HSE06 gives V_Al in θ-alumina (charge +2, spin 3/2, on the Al site with 4 O at a mean 1.77 Å, about C1 symmetry, nucleus: O with 3 Al at 1.80 to 1.96 Å, 2.98 Å from the atom with the most spin) (remark: a lower, rearranged state exists; the state is in doubt; the ground state is unsure) a ¹⁷O HFC principal value A_ii (lowest in magnitude) of 13.1 MHz, an intermediate-magnitude principal value of the ¹⁷O hyperfine tensor of 13.5 MHz, an oxygen-17 hyperfine interaction tensor eigenvalue farthest from zero of -69.5 MHz and a core spin-polarisation contribution to A_iso(¹⁷O) of 23.3 MHz.

HSE06 gives O_N in sinoite (disilicon dinitride oxide) (charge 0, spin 1/2, about C1 symmetry, nucleus: O with 2 Si at 1.62 to 1.63 Å, 4.4 Å from the atom with the most spin) (remark: this charge is never the stable one) a ¹⁷O HFC principal value A_ii (lowest in magnitude) of -4.04 MHz, an intermediate-magnitude principal value of the ¹⁷O hyperfine tensor of -4.11 MHz, an oxygen-17 hyperfine interaction tensor eigenvalue farthest from zero of -6.44 MHz and a core spin-polarisation contribution to A_iso(¹⁷O) of 0.49 MHz.

HSE06 predicts that the N_O-Ge_Si complex in alpha-quartz silica (space group P3₂21, No. 154) (charge +1, spin 1, about C1 symmetry, nucleus: O with 2 Si at 1.58 to 1.64 Å, 2.6 Å from the atom with the most spin) has a ¹⁷O HFC principal value A_ii (lowest in magnitude) of -0.20 MHz, an intermediate-magnitude principal value of the ¹⁷O hyperfine tensor of -1.47 MHz, an oxygen-17 hyperfine interaction tensor eigenvalue farthest from zero of -17.7 MHz and a core spin-polarisation contribution to A_iso(¹⁷O) of 4.89 MHz.

HSE06 predicts that the Fᵢ-N_O complex in bixbyite indium oxide (charge -1, spin 1/2, about C1 symmetry, nucleus: O with 4 In at 2.17 to 2.21 Å, 2.8 Å from the atom with the most spin) (remark: a lower, rearranged state exists) has a ¹⁷O HFC principal value A_ii (lowest in magnitude) of -5.22 MHz, an intermediate-magnitude principal value of the ¹⁷O hyperfine tensor of -5.57 MHz, an oxygen-17 hyperfine interaction tensor eigenvalue farthest from zero of -24.9 MHz and a core spin-polarisation contribution to A_iso(¹⁷O) of 5.19 MHz.

HSE06 gives a vacancy of O in cubic Y2O3 (space group Ia-3) (charge -1, spin 1/2, about C1 symmetry, nucleus: O with 4 Y at 2.21 to 2.33 Å, 2.33 Å from the atom with the most spin) a ¹⁷O HFC principal value A_ii (lowest in magnitude) of -4.39 MHz, an intermediate-magnitude principal value of the ¹⁷O hyperfine tensor of -4.68 MHz, an oxygen-17 hyperfine interaction tensor eigenvalue farthest from zero of -12.3 MHz and a core spin-polarisation contribution to A_iso(¹⁷O) of 1.60 MHz.

HSE06 predicts that C_O in monoclinic zirconia (space group P2₁/c, No. 14) (charge +2, spin 1, on the O site with 3 Zr at a mean 2.09 Å, about C1 symmetry, nucleus: O with 3 Zr at 2.04 to 2.14 Å, 2.71 Å from the atom with the most spin) (remark: this charge is never the stable one; the ground state is unsure) has a ¹⁷O HFC principal value A_ii (lowest in magnitude) of -4.82 MHz, an intermediate-magnitude principal value of the ¹⁷O hyperfine tensor of -5.07 MHz, an oxygen-17 hyperfine interaction tensor eigenvalue farthest from zero of -16.8 MHz and a core spin-polarisation contribution to A_iso(¹⁷O) of 3.09 MHz.

HSE06 predicts that F on O's site next to N on O's site in wurtzite ZnO (space group P63mc) (charge +1, spin 1/2, about Cs symmetry, nucleus: O with 4 Zn at 1.93 to 1.98 Å, 3.21 Å from the atom with the most spin, mean of 2 alike) has a ¹⁷O HFC principal value A_ii (lowest in magnitude) of 0.24 MHz, an intermediate-magnitude principal value of the ¹⁷O hyperfine tensor of 0.38 MHz, an oxygen-17 hyperfine interaction tensor eigenvalue farthest from zero of -4.97 MHz and a core spin-polarisation contribution to A_iso(¹⁷O) of 1.24 MHz.

HSE06 predicts that P_Si in zircon-type hafnium silicate (charge 0, spin 1/2, about C2 symmetry, nucleus: O with 1 P at 1.60 Å and 2 Hf at 2.22 to 2.30 Å, 1.6 Å from the atom with the most spin, mean of 2 alike) (remark: this charge is never the stable one) has a ¹⁷O HFC principal value A_ii (lowest in magnitude) of -14.3 MHz, an intermediate-magnitude principal value of the ¹⁷O hyperfine tensor of -14.7 MHz, an oxygen-17 hyperfine interaction tensor eigenvalue farthest from zero of -27.0 MHz and a core spin-polarisation contribution to A_iso(¹⁷O) of 2.56 MHz.

HSE06 gives Ti_Hf in HfZrO₄ (HZO) (space group Pc, No. 7) (polar orthorhombic phase, Hf and Zr in alternate (001) planes, charge -1, spin 1/2, about C1 symmetry, nucleus: O with 2 Zr at 2.12 to 2.24 Å, 1 Ti at 2.14 Å and 1 Hf at 2.21 Å, 2.14 Å from the atom with the most spin) a ¹⁷O HFC principal value A_ii (lowest in magnitude) of -1.38 MHz, an intermediate-magnitude principal value of the ¹⁷O hyperfine tensor of 4.07 MHz, an oxygen-17 hyperfine interaction tensor eigenvalue farthest from zero of 4.23 MHz and a core spin-polarisation contribution to A_iso(¹⁷O) of 0.26 MHz.

HSE06 predicts that Mg_Hf in baddeleyite-type hafnium oxide (charge -1, spin 1/2, about C1 symmetry, nucleus: O with 2 Hf at 1.98 to 2.00 Å and 1 Mg at 2.13 Å, 2.77 Å from the atom with the most spin) (remark: this charge is never the stable one) has a ¹⁷O HFC principal value A_ii (lowest in magnitude) of 0.83 MHz, an intermediate-magnitude principal value of the ¹⁷O hyperfine tensor of 0.94 MHz, an oxygen-17 hyperfine interaction tensor eigenvalue farthest from zero of -11.2 MHz and a core spin-polarisation contribution to A_iso(¹⁷O) of 3.14 MHz.

HSE06 gives the Oᵢ-Sn_Ga complex in InGaZnO₄ (IGZO) (space group P2/m, No. 10) (Ga and Zn ordered in rows, charge 0, spin 1/2, about C1 symmetry, nucleus: O with 1 Ga at 1.96 Å and 3 In at 2.14 to 2.32 Å, 2.38 Å from the atom with the most spin) (remark: this charge is never the stable one) a ¹⁷O HFC principal value A_ii (lowest in magnitude) of -15.3 MHz, an intermediate-magnitude principal value of the ¹⁷O hyperfine tensor of -15.3 MHz, an oxygen-17 hyperfine interaction tensor eigenvalue farthest from zero of -62.5 MHz and a core spin-polarisation contribution to A_iso(¹⁷O) of 13.2 MHz.

HSE06 predicts that Cu on Ti's site in anatase TiO2 (space group I41/amd) (charge -1, spin 1, about D2d symmetry, nucleus: O with 2 Ti at 1.90 to 1.91 Å and 1 Cu at 1.99 Å, 1.99 Å from the atom with the most spin, mean of 2 alike) has a ¹⁷O HFC principal value A_ii (lowest in magnitude) of -10.4 MHz, an intermediate-magnitude principal value of the ¹⁷O hyperfine tensor of -11.2 MHz, an oxygen-17 hyperfine interaction tensor eigenvalue farthest from zero of -55.2 MHz and a core spin-polarisation contribution to A_iso(¹⁷O) of 12.3 MHz.